Computed values

## Cs2 F6 Ge1 (space group Fm3̄m), Sn(Ge), 1 out of 4
DFT-r2SCAN results
lattice constant a: 9.009 Å
mean distance from the doped site to its 6 nearest neighbours: 1.982 Å
change in volume per atom: 1.392 %

## Cu2Co8Ni (space group C2/m)
EAM (force field) results
elastic Debye temperature: 401.6 K

## Ge1 N2 O1 Si1 (space group Cc), (010) surface plane, 8.5-Å-thick slab
DFT (LDA) results
remark: doubtful: it includes the strain energy of another functional's geometry
surface energy: 2.1 J/m²

## L12 TiAl₃ (space group Pm3̄m), Pt(Ti), 1 out of 8
DFT-HSE06 results
density of states within about 0.4 eV of the Fermi level: 0.365 states/eV per atom